Computed values

* InGa4Al2P7 (space group R3m): PBEsol elastic constant C13 42.16 GPa, elastic constant C33 166.0 GPa, elastic constant C44 40.82 GPa, isotropic Poisson ratio (VRH) 0.261, Vickers hardness (empirical model) 7.040 GPa, polycrystalline longitudinal sound velocity 6.188 km/s
* VMnGa (space group I4mm): PBEsol elastic constant C13 143.9 GPa, elastic constant C33 285.5 GPa, elastic constant C44 93.69 GPa, isotropic Poisson ratio (VRH) 0.297, polycrystalline longitudinal sound velocity 6.421 km/s, vt (polycrystal) 3.448 km/s
* ZrPbO4 (space group I4_1md): PBEsol elastic constant C13 140.5 GPa, elastic constant C33 321.8 GPa, elastic constant C44 66.21 GPa, isotropic Poisson ratio (VRH) 0.327, polycrystalline longitudinal sound velocity 5.897 km/s, vt (polycrystal) 2.989 km/s
* BaCdTe2 (space group I-4m2): r2SCAN elastic constant C13 23.83 GPa, elastic constant C33 68.75 GPa, elastic constant C44 11.59 GPa, isotropic Poisson ratio (VRH) 0.315, polycrystalline longitudinal sound velocity 3.142 km/s, vt (polycrystal) 1.633 km/s
* Zn5STe4 (space group I-4): PBEsol elastic constant C13 43.57 GPa, elastic constant C33 76.81 GPa, elastic constant C44 34.70 GPa, isotropic Poisson ratio (VRH) 0.296, polycrystalline longitudinal sound velocity 4.003 km/s, vt (polycrystal) 2.156 km/s
* MgZr2Si (space group P4/mmm): HSE06 elastic constant C13 84.32 GPa, elastic constant C33 127.8 GPa, elastic constant C44 89.11 GPa, isotropic Poisson ratio (VRH) 0.288, polycrystalline longitudinal sound velocity 5.760 km/s, vt (polycrystal) 3.143 km/s
* Ca4N2HI (space group R-3m): LDA elastic constant C13 28.30 GPa, elastic constant C33 93.04 GPa, elastic constant C44 33.05 GPa, isotropic Poisson ratio (VRH) 0.230, polycrystalline longitudinal sound velocity 5.660 km/s, vt (polycrystal) 3.353 km/s
* SrPtSi2 (space group R-3m): PBEsol elastic constant C13 45.40 GPa, elastic constant C33 96.39 GPa, elastic constant C44 44.72 GPa, direction-averaged Drude plasma frequency 4.562 eV, ħω_p,ab 5.060 eV, c-axis Drude plasma frequency 3.352 eV
* HfTaZnGa (space group I-4m2): PBEsol elastic constant C13 112.7 GPa, elastic constant C33 199.4 GPa, elastic constant C44 114.4 GPa, isotropic Poisson ratio (VRH) 0.301, polycrystalline longitudinal sound velocity 4.372 km/s, vt (polycrystal) 2.331 km/s
* TlIrTe2 (space group P-3m1): optB88-vdW elastic constant C13 32.91 GPa, elastic constant C33 61.60 GPa, elastic constant C44 20.01 GPa, isotropic Poisson ratio (VRH) 0.307, polycrystalline longitudinal sound velocity 2.918 km/s, vt (polycrystal) 1.540 km/s
* TiGa2Al (space group I-4m2): HSE06 elastic constant C13 47.67 GPa, elastic constant C33 229.0 GPa, elastic constant C44 88.33 GPa, isotropic Poisson ratio (VRH) 0.192, polycrystalline longitudinal sound velocity 6.382 km/s, vt (polycrystal) 3.941 km/s
* MgNi2Al (space group P4/mmm): HISS elastic constant C13 107.8 GPa, elastic constant C33 143.4 GPa, elastic constant C44 93.63 GPa, isotropic Poisson ratio (VRH) 0.302, polycrystalline longitudinal sound velocity 5.996 km/s, vt (polycrystal) 3.192 km/s
* Sc3CoIn2 (space group P4/mmm): BEEF-vdW elastic constant C13 64.24 GPa, elastic constant C33 95.14 GPa, elastic constant C44 57.84 GPa, maximum spin magnetic moment on a single atom 1.078 μB, isotropic Poisson ratio (VRH) 0.270, polycrystalline longitudinal sound velocity 4.696 km/s
* Al2GeS (space group I-42d): LDA elastic constant C13 50.86 GPa, elastic constant C33 105.6 GPa, elastic constant C44 46.51 GPa, isotropic Poisson ratio (VRH) 0.277, polycrystalline longitudinal sound velocity 6.117 km/s, vt (polycrystal) 3.398 km/s
* KNaPH (space group P3m1): PBEsol elastic constant C13 4.25 GPa, elastic constant C33 30.16 GPa, elastic constant C44 4.91 GPa, isotropic Poisson ratio (VRH) 0.282, polycrystalline longitudinal sound velocity 4.264 km/s, vt (polycrystal) 2.350 km/s
* Hg2SiS4 (space group I-42m): PBEsol elastic constant C13 32.19 GPa, elastic constant C33 50.94 GPa, elastic constant C44 23.68 GPa, isotropic Poisson ratio (VRH) 0.316, polycrystalline longitudinal sound velocity 3.161 km/s, vt (polycrystal) 1.640 km/s
* In5P4Sb (space group I-4): PBEsol elastic constant C13 47.89 GPa, elastic constant C33 86.81 GPa, elastic constant C44 39.03 GPa, isotropic Poisson ratio (VRH) 0.291, Vickers hardness (empirical model) 4.443 GPa, polycrystalline longitudinal sound velocity 4.451 km/s
* Ca2CuO2I (space group R-3m): PBEsol elastic constant C13 32.78 GPa, elastic constant C33 105.4 GPa, elastic constant C44 19.33 GPa, isotropic Poisson ratio (VRH) 0.312, polycrystalline longitudinal sound velocity 4.717 km/s, vt (polycrystal) 2.466 km/s
* MgCu2Ga (space group P4/mmm): HSE06 elastic constant C13 77.34 GPa, elastic constant C33 90.95 GPa, elastic constant C44 63.75 GPa, isotropic Poisson ratio (VRH) 0.304, polycrystalline longitudinal sound velocity 4.630 km/s, vt (polycrystal) 2.456 km/s
* Hf2CN4 (space group P-3m1): PBEsol elastic constant C13 117.2 GPa, elastic constant C33 337.9 GPa, elastic constant C44 15.64 GPa, isotropic Poisson ratio (VRH) 0.413, polycrystalline longitudinal sound velocity 5.153 km/s, vt (polycrystal) 1.980 km/s
* AlCdInO4 (space group R3m): PBEsol elastic constant C13 127.4 GPa, elastic constant C33 292.3 GPa, elastic constant C44 22.07 GPa, isotropic Poisson ratio (VRH) 0.392, polycrystalline longitudinal sound velocity 5.868 km/s, vt (polycrystal) 2.469 km/s
* NaBaSb (space group P4/nmm): PBEsol elastic constant C13 19.11 GPa, elastic constant C33 38.31 GPa, elastic constant C44 15.93 GPa, isotropic Poisson ratio (VRH) 0.248, polycrystalline longitudinal sound velocity 3.348 km/s, vt (polycrystal) 1.938 km/s
* Cs2GaF5 (space group P4/mmm): PBEsol elastic constant C13 16.80 GPa, elastic constant C33 78.44 GPa, elastic constant C44 13.68 GPa, isotropic Poisson ratio (VRH) 0.267, polycrystalline longitudinal sound velocity 3.190 km/s, vt (polycrystal) 1.799 km/s
* Rb2MgSiS4 (space group I-42m): PBEsol elastic constant C13 9.05 GPa, elastic constant C33 96.57 GPa, elastic constant C44 10.02 GPa, isotropic Poisson ratio (VRH) 0.281, polycrystalline longitudinal sound velocity 3.946 km/s, vt (polycrystal) 2.178 km/s